{"compound": "Li3Sb(BO3)2", "space_group": "P21/c", "method": "r2SCAN meta-GGA", "clamped-ion dielectric permittivity ε(∞)": 3.71, "frequency of the softest optical mode at the Brillouin-zone center [1/cm]": -155, "highest zone-centre vibrational frequency including the LO shift [1/cm]": 1370}